{"formula": "trigonal CdZn2S3", "sg": "P3m1", "case": "arsenic substituting for sulfur (next to 1 Cd and 3 Zn), 8.33% As", "xc": "LDA", "remark": "doubtful: the moment doesn't fit the electron count, so bands are partly filled on this k-mesh", "net spin magnetic moment per cell [Bohr magnetons]": 0.555, "highest spin magnetic moment among all atomic sites [Bohr magnetons]": 0.225}
{"formula": "monoclinic GeSi2N4", "sg": "Pm", "case": "aluminum substituting for germanium (site 2 of 2), 1 in 4", "xc": "GGA-PBE", "remark": "doubtful: the moment doesn't fit the electron count, so bands are partly filled on this k-mesh", "net spin magnetic moment per cell [Bohr magnetons]": 0.661, "highest spin magnetic moment among all atomic sites [Bohr magnetons]": 0.190}
{"formula": "Sc2GaAlO6", "sg": "R3", "case": "neutral Sc vacancy (site 1 of 2), 40-atom cell", "xc": "GGA-PBEsol", "net spin magnetic moment per cell [Bohr magnetons]": 3, "highest spin magnetic moment among all atomic sites [Bohr magnetons]": 0.394}
{"formula": "rhombohedral Al2CS", "sg": "R3m", "case": "phosphorus substituting for carbon, 1 in 16", "xc": "HSE", "remark": "doubtful", "net spin magnetic moment per cell [Bohr magnetons]": 1}
{"formula": "WMoSTe3", "sg": "P3m1", "case": "Nb substituting for Mo, 1 in 4", "xc": "r2SCAN0", "remark": "doubtful", "net spin magnetic moment per cell [Bohr magnetons]": 0.500, "highest spin magnetic moment among all atomic sites [Bohr magnetons]": 0.114}
{"formula": "orthorhombic calcium chloride", "sg": "Pnnm", "case": "selenium substituting for chlorine, 1 in 16", "xc": "PBE+D3(BJ)", "net spin magnetic moment per cell [Bohr magnetons]": 1, "highest spin magnetic moment among all atomic sites [Bohr magnetons]": 0.885}
{"formula": "rutile manganese(II) fluoride", "sg": "P42/mnm", "case": "gallium substituting for manganese, 1 in 8", "xc": "PBEsol+U", "remark": "doubtful: the moment doesn't fit the electron count, so bands are partly filled on this k-mesh", "net spin magnetic moment per cell [Bohr magnetons]": 4.214, "highest spin magnetic moment among all atomic sites [Bohr magnetons]": 4.679}
{"formula": "tetragonal ordered SrHf0.5Ti0.5O3", "sg": "I4/m", "case": "nitrogen substituting for oxygen (6-fold site), 16.7% N", "xc": "LDA", "net spin magnetic moment per cell [Bohr magnetons]": 1, "highest spin magnetic moment among all atomic sites [Bohr magnetons]": 0.252}
{"formula": "orthorhombic LiGe2N3", "sg": "Cmc21", "case": "carbon substituting for nitrogen (4-fold site), 1 in 18", "xc": "LDA", "net spin magnetic moment per cell [Bohr magnetons]": 1, "highest spin magnetic moment among all atomic sites [Bohr magnetons]": 0.236}
{"formula": "trigonal ordered In0.75Ga0.25Te0.5Se0.5", "sg": "P3m1", "case": "phosphorus substituting for selenium (next to 3 Ga), 1 in 8", "xc": "PBE+D3(BJ)", "remark": "doubtful", "net spin magnetic moment per cell [Bohr magnetons]": 0.135, "highest spin magnetic moment among all atomic sites [Bohr magnetons]": 0.017}
{"formula": "rhombohedral InGaO3", "sg": "R-3", "case": "neutral gallium vacancy, 40-atom cell", "xc": "revPBE", "net spin magnetic moment per cell [Bohr magnetons]": 3, "highest spin magnetic moment among all atomic sites [Bohr magnetons]": 0.480}
{"formula": "Sc4S3Se3", "case": "Cd substituting for Sc (next to 4 S and 2 Se) in a sheet, 1 in 8", "xc": "GGA-PBE", "remark": "doubtful", "net spin magnetic moment per cell [Bohr magnetons]": 0.462, "highest spin magnetic moment among all atomic sites [Bohr magnetons]": 0.049}
{"formula": "trigonal HfSnS4", "sg": "P-3m1", "case": "neutral hafnium vacancy, 24-atom cell", "xc": "rev-vdW-DF2", "remark": "doubtful: the moment doesn't fit the electron count, so bands are partly filled on this k-mesh", "net spin magnetic moment per cell [Bohr magnetons]": 1.438, "highest spin magnetic moment among all atomic sites [Bohr magnetons]": 0.153}
{"formula": "rhombohedral ordered In0.5Al1.5O3", "sg": "R3", "case": "neutral aluminum vacancy (site 1 of 3), 40-atom cell", "xc": "r²SCAN", "net spin magnetic moment per cell [Bohr magnetons]": 3, "highest spin magnetic moment among all atomic sites [Bohr magnetons]": 0.494}
{"formula": "monoclinic LaLuF6", "sg": "P2/m", "case": "hafnium substituting for lanthanum, 1 in 4", "xc": "r2SCAN+rVV10", "net spin magnetic moment per cell [Bohr magnetons]": 1, "highest spin magnetic moment among all atomic sites [Bohr magnetons]": 0.353}
{"formula": "trigonal ordered WS1.75Se0.25", "sg": "P3m1", "case": "neutral tungsten vacancy (site 4 of 4), 48-atom cell", "xc": "PBE+D3(BJ)", "remark": "doubtful", "net spin magnetic moment per cell [Bohr magnetons]": 0.123, "highest spin magnetic moment among all atomic sites [Bohr magnetons]": 0.014}